Calculated properties

Sc2SnSe4 in R-3m
functional: r2SCAN+rVV10
hole mass (harmonic mean over directions): 0.646 m_e

ordered MnIn0.5Al0.5 in P4/mmm
functional: rev-vdW-DF2
density of states within about 0.2 eV of the Fermi level: 0.437 states/eV per atom
mean Fermi velocity: 4.129 10⁵ m/s
spin polarisation near the Fermi level: -21.94 %
largest spin moment on one atom: 2.431 μB

HfSn2S2Se4 in P3m1
functional: HSE06+D3(BJ)
volume: 23 Å³ per atom

AgCdZr4 in P4/mmm
functional: DFT (PBEsol)
resistivity times mean free path, ρλ (in the basal plane): 12.47 10⁻¹⁶ Ω m²
resistivity times mean free path, ρλ (along c): 19.50 10⁻¹⁶ Ω m²
Poisson's ratio (Hill average): 0.352
longitudinal speed of sound in a polycrystal: 4.210 km/s
transverse speed of sound in a polycrystal: 2.009 km/s
elastic Debye temperature: 244.3 K

YLaAl4 in F-43m
functional: HSEsol
remark: without LO-TO splitting
highest zone-center phonon: 364 cm⁻¹

Al2Ga3LuP6 in P3m1
functional: r2SCAN meta-GGA
remark: without LO-TO splitting
highest zone-center phonon: 458 cm⁻¹

PdSrBaSi in R3m
functional: r2SCAN meta-GGA
remark: doubtful
mean Fermi velocity: 2.968 10⁵ m/s

Pb2TlRbCl6 in R3, at the lattice parameters of KTlPb2Cl6
functional: r2SCAN meta-GGA
lowest optical phonon at the zone centre (negative if imaginary): 37.52 cm⁻¹

Ba3Ga2O6 in I4/mmm, on the lattice of Ba3In2O6
functional: r2SCAN meta-GGA
mean distance to the nearest neighbour: 2.213 Å
mean distance from the Ga site to its 5 nearest neighbours: 2.079 Å

NiAu8 in I4/mmm
functional: r2SCAN meta-GGA
volume: 17 Å³ per atom

PdPtSe4 in P21/c, (001)-plane biaxial strain: +4.5%, cell clamped out of plane
functional: M06-2X
theoretical band gap: 3.2 eV

PdV in P2/m
functional: HSE06 hybrid DFT
shear modulus (Hill average): 96.68 GPa
Young's modulus (Hill average): 253.1 GPa
Poisson's ratio (Hill average): 0.309
longitudinal speed of sound in a polycrystal: 6.061 km/s
transverse speed of sound in a polycrystal: 3.187 km/s
elastic Debye temperature: 443.2 K

Ti4NiAl in I422
functional: r2SCAN+rVV10
theoretical band gap: 0.0 eV

CuPt2NiCo2 in I4/mmm
functional: r2SCAN meta-GGA
density of states within about 0.4 eV of the Fermi level: 0.761 states/eV per atom
spin polarisation near the Fermi level: -60.15 %
highest zone-centre vibration of the computed cell: 263.1 cm⁻¹
largest spin moment on one atom: 2.136 μB
energy of mixing from Co2Pt3Cu and Co2Ni3Cu in the P4/mmm structure: -0.585 meV/atom

ordered MgS0.8Te0.2 in I-4m2
functional: r2SCAN+D3(BJ)
static dielectric constant: 7

SnLa2PbO6 in R3
functional: r2SCAN meta-GGA
electron effective mass: 1.48 electron masses